Simulation summary

| Formula | Space group | Case | Method | Remark | Result | expt. |
|---|---|---|---|---|---|---|
| La2OSe2 | Cmc21 | - | HISS+SOC | - | computed smallest direct gap 3.303 eV; hole mass (harmonic mean over directions) 0.801 m_e | - |
| GaCoRhNb | I-4m2, tetragonal | - | SevenNet-0 (machine-learned potential) | doubtful: it relaxed to a cell whose proportions differ from the given one's by over 8% | bulk modulus 181 GPa | - |
| MoZrSe3Te | P3m1, trigonal | phosphorus dopant on a selenium site (site 3 of 3), 1 in 12 | rVV10 | - | substitution energy 1.20 eV | - |
| Cu4MgP2(001) | P4_2/mnm, tetragonal | 5.6 Å film | HSE06 | doubtful | work function 5.33 eV | - |
| Al2InC | P6_3/mmc, hexagonal | gallium dopant on an indium site, 1 in 8 | r2SCAN+rVV10+SOC | - | substitution energy -0.05 eV | - |
| TaGaO4(100) | C2/m, monoclinic | 12.0 Å film | PBEsol | - | electron affinity 3.05 eV | - |
| BiZnCoLa2 | P4/mmm, tetragonal | magnesium dopant on a zinc site, 1 in 6 | optB88-vdW | doubtful: it includes the strain energy of another functional's geometry | substitution energy 0.26 eV | - |
| In3AlN2P2 | Cm | - | LDA | - | density of states within about 0.4 eV of the Fermi level 0.080 states/eV per atom | - |
| Bi3SeS3(010) | P2_1/m, monoclinic | 3.8 Å film | HSE06 | doubtful | density of states within about 0.2 eV of the Fermi level 0.254 states/eV per atom | - |
| KH2MnPO5 | Pmn21 | - | LDA+U | not the ground state | hole mass (harmonic mean over directions) 2.140 m_e; largest spin moment on one atom 4.673 μB | - |
| Cs4Au2AsBi | Amm2, orthorhombic | tin dopant on a bismuth site, 1 in 4 | r2SCAN+D3(BJ)-ATM | doubtful: it includes the strain energy of another functional's geometry | substitution energy 0.83 eV | - |
| CoPTe | P2_1/c, monoclinic | - | WC | - | computed band gap 0.00 eV | - |
| LiCd2GaTe4 | I-42m | - | HSE06 | - | hole mass (harmonic mean over directions) 0.311 m_e | - |
| VCa3N3(001) | Cmcm, orthorhombic | 12.5 Å film | HISS | - | ionization energy 3.52 eV | - |
| MgCd4O5 | I-4 | (100) surface, 15.7 Å film | HSE06 | - | electron affinity 5.49 eV | - |
| Sr3NiAu | C2/m | (110) surface, 12.0 Å film | r2SCAN+rVV10 | - | density of states within about 0.2 eV of the Fermi level 0.812 states/eV per atom | - |
| Ni2Si(010) | Pmmn, orthorhombic | 7.5 Å film | rev-vdW-DF2 | - | work function 5.19 eV | Ni2Si (Pnma): work function = 4.94 eV |
| KLiS | P63/mmc | (11-20) surface, 8.3 Å film | PBEsol | - | ionization energy 4.22 eV | - |
| NiPtCoFe | I-4m2, tetragonal | - | PET-OMat-S (machine-learned potential) | - | shear modulus (Hill average) 81.88 GPa; Young's modulus (Hill average) 204.5 GPa; elastic constant C11 191.6 GPa; elastic constant C12 100.7 GPa; elastic constant C13 107.4 GPa; elastic constant C33 210.3 GPa | - |
| AlGa2AsSb2 | P2, monoclinic | germanium dopant on an antimony site (site 3 of 3), 1 in 8 | PBEsol | - | computed widest gap near the Fermi level 0.233 eV; computed gap between filled and empty levels 0.000 eV | - |
| CuAlSTe | I212121 | Cl substituting for S, 1 in 8 | PET-OMAD-S (machine-learned potential) | - | substitution energy 0.83 eV | - |
| Ti2Zr2HfN5 | I4mm, tetragonal | - | HSE12s | - | density of states within about 0.4 eV of the Fermi level 0.343 states/eV per atom | - |
| ZrSrSe3(010) | Pnma, orthorhombic | 3.9 Å film | vdW-DF-cx | - | ionization energy 6.00 eV | - |
| Mo2TiZrSi4 | Pmm2, orthorhombic | tantalum dopant on a zirconium site, 1 in 4 | r2SCAN | - | lattice constant a 3.041 Å; lattice constant b 7.788 Å; lattice constant c 5.276 Å; mean distance from the doped site to its 12 nearest neighbours 2.861 Å; change in volume per atom -1.053 % | - |
| Rb2K4SbBi | P-6m2, hexagonal | cesium dopant on a rubidium site (next to 3 Bi and 6 K), 1 in 6 | PET-OMat-S (machine-learned potential) | - | substitution energy 0.08 eV | - |
| Ag8In | I4/mmm | (100) surface, 4.3 Å film | r2SCAN+D3(BJ)-ATM | doubtful | density of states within about 0.2 eV of the Fermi level 0.228 states/eV per atom | - |
| ScTiIr | Pnma | (001) surface, 7.7 Å film | HSE06 | doubtful: it includes the strain energy of another functional's geometry | surface energy 1.80 J/m² | - |
| Cu3Co4CaO12 | Im-3, cubic | nickel dopant on a cobalt site, 1 in 8 | r2SCAN | - | density of states within about 0.4 eV of the Fermi level 0.285 states/eV per atom; spin polarisation near the Fermi level 11.52 %; net spin moment of the cell 13 μB; largest spin moment on one atom 1.461 μB | - |
| AuYO | P4/nmm, tetragonal | - | r2SCAN | - | lattice constant a 3.848 Å; lattice constant c 7.198 Å | - |
| HfTeSCl2 | Cm | - | rev-vdW-DF2 | - | onset of strong absorption (10 per μm) 1.629 eV; reflectance at 589 nm 26.79 %; refractive index at 589 nm 2.971; extinction coefficient at 589 nm 0.682; refractive index at 193 nm 2.075; extinction coefficient at 193 nm 1.322 | - |
| AuCaSb | P6_3mc, hexagonal | - | AM05 | - | formation energy -0.80 eV per atom | - |
| Y8IrZn2 | C2/m | (100) surface, 8.4 Å film | HSE06 | - | computed band gap 0.00 eV | - |